1. scheelite-type O4VY, v_V^{×}, 24 atoms/cell: r²SCAN net spin moment of the cell 5 μB, largest spin moment on one atom 1.078 μB
2. Bi3Te2S (P-3m1), Cl substituting for Te (6-fold site), 1 in 12: rVV10 (remark: doubtful) net spin moment of the cell 0.113 μB, largest spin moment on one atom 0.007 μB
3. beta-O7Si2Y2 (C2/m, monoclinic), Cr_Si, doped with 25% chromium: LDA+U net spin moment of the cell 2 μB, largest spin moment on one atom 1.879 μB
4. MnBiVO5 (P-1), W substituting for V, 1 in 4: optB86b-vdW+U net spin moment of the cell 1 μB, largest spin moment on one atom 4.618 μB
5. BrC2CsN2Ni (I4/mmm, tetragonal), Ni_Br^{×}, 28 atoms/cell: LDA (remark: doubtful: the moment doesn't fit the electron count, so bands are partly filled on this k-mesh) net spin moment of the cell 4.106 μB, largest spin moment on one atom 1.351 μB
6. HfO2 (P42/nmc), Fe substituting for Hf, 25% Fe: LDA (VWN) net spin moment of the cell 4 μB, largest spin moment on one atom 2.978 μB
7. PtS3TeZr (P3m1, trigonal), Fe_Pt, substituted fraction x = 1/4: LDA (remark: doubtful: the moment doesn't fit the electron count, so bands are partly filled on this k-mesh) net spin moment of the cell 2.898 μB, largest spin moment on one atom 2.293 μB
8. AlBiCd2O6 (R3, rhombohedral), V_Bi^{×}, 40 atoms/cell: HSE06 net spin moment of the cell 5 μB, largest spin moment on one atom 0.713 μB
9. NiO2Rb3 (P4_2/mnm, tetragonal), Rh_Ni, substituted fraction x = 1/4: r²SCAN+rVV10 net spin moment of the cell 5 μB, largest spin moment on one atom 1.168 μB
10. F6K2Zr (C2/c, monoclinic), K_i^{×}, 54 atoms/cell: HLE16 net spin moment of the cell 1 μB, largest spin moment on one atom 0.780 μB
11. AlOCl, neutral Cl vacancy in a sheet, 24-atom cell: r²SCAN net spin moment of the cell 1 μB, largest spin moment on one atom 0.138 μB
12. chalcopyrite AgInS2 (I-42d), Nb substituting for In, 1 in 10: PBEsol+SOC net spin moment of the cell 1.923 μB, largest spin moment on one atom 1.095 μB, largest orbital moment on one atom, in size 0.054 μB
13. Li3SSe3Ta (R3m, rhombohedral), F_i^{×}, 32 atoms/cell: r²SCAN net spin moment of the cell 1 μB, largest spin moment on one atom 0.234 μB
14. Al2Se2Te (I4_1md, tetragonal), As_Se, substituted fraction x = 1/16: TM net spin moment of the cell 1 μB, largest spin moment on one atom 0.288 μB
15. AtNTh (P4/nmm, tetragonal), Ge_N, substituted fraction x = 1/8: rVV10 net spin moment of the cell 1 μB, largest spin moment on one atom 0.288 μB
16. GaAlSeS (P-3m1), neutral Ga vacancy, 32-atom cell: r²SCAN+D3(BJ) (remark: doubtful: the moment doesn't fit the electron count, so bands are partly filled on this k-mesh) net spin moment of the cell 0.778 μB, largest spin moment on one atom 0.158 μB
17. Cd3HgS4 (P-4m2, tetragonal), Sb_S (next to 4 Cd), substituted fraction x = 1/16: PBEsol (remark: doubtful) net spin moment of the cell 0.333 μB, largest spin moment on one atom 0.097 μB
18. CsAuF4 (C2/m), Mg substituting for Au (site 2 of 2), 1 in 4: r²SCAN net spin moment of the cell 1 μB, largest spin moment on one atom 0.166 μB
19. GdInO3 (P6_3cm, hexagonal), Zr_In, substituted fraction x = 1/6: r²SCAN (remark: doubtful) net spin moment of the cell 41.66 μB, largest spin moment on one atom 6.929 μB
20. BrSbTe (C2/m, monoclinic), Bi_Te, substituted fraction x = 1/12: M11 (remark: doubtful) net spin moment of the cell 0.000 μB, largest spin moment on one atom 0.000 μB
21. O4SiZr (I4_1/amd, tetragonal), As_O, substituted fraction x = 1/32: PBEsol net spin moment of the cell 1 μB, largest spin moment on one atom 0.307 μB
22. H6Na2O6Pt (P-3, trigonal), Sr_Na, doped with 25% strontium: LMBJ net spin moment of the cell 1 μB, largest spin moment on one atom 0.641 μB
23. BaFeO8S2 (P-3, trigonal), Fe_i^{×}, 36 atoms/cell: vdW-DF-cx net spin moment of the cell 16 μB, largest spin moment on one atom 3.584 μB
24. Al5As7In2 (R3m, rhombohedral), Pb_In (site 1 of 2), substituted fraction x = 1/6: LDA (remark: doubtful) net spin moment of the cell 0.000 μB, largest spin moment on one atom 0.000 μB